## the Σ59 (553)[1-10] symmetric tilt grain boundary in rock-salt MgO
DFT-r2SCAN results
maximum interstitial hole radius (hole center to nearest nucleus): 2.05 Å

## the Σ7 (321)[-111] symmetric tilt grain boundary in CsCl-type NiAl
DFT-r2SCAN results
maximum interstitial hole radius (hole center to nearest nucleus): 1.91 Å

## Σ33 (441)[1$\bar{1}$0] symmetric tilt grain boundary in CsCl-type IrAl
DFT-r2SCAN results
maximum interstitial hole radius (hole center to nearest nucleus): 2.25 Å

## asymmetric 46.8° grain boundary (1 -12 8)/(14 -3 2) (Σ19) in L12 Al3Sc
DFT-r2SCAN results
distance from the center of the largest interstitial hole to the nearest nucleus: 2.43 Å

## (312) twin interface in C11b-type MoSi$_{2}$
DFT-r2SCAN results
maximum interstitial hole radius (hole center to nearest nucleus): 2.19 Å

## twin boundary on (41$\bar{5}$4) in WC-type TaN
DFT-r2SCAN results
remark: a lower structure may exist
maximum interstitial hole radius (hole center to nearest nucleus): 2.16 Å

## asymmetric 44.4° grain boundary (1 -11 5)/(-1 -1 1) (Σ21) in bcc W
DFT-r2SCAN results
distance from the center of the largest interstitial hole to the nearest nucleus: 2.21 Å

## Σ67 (337)[1-10] symmetric tilt grain boundary in diamond-cubic Ge
DFT-r2SCAN results
remark: a lower structure may exist; may depend on the cell's size
maximum interstitial hole radius (hole center to nearest nucleus): 2.90 Å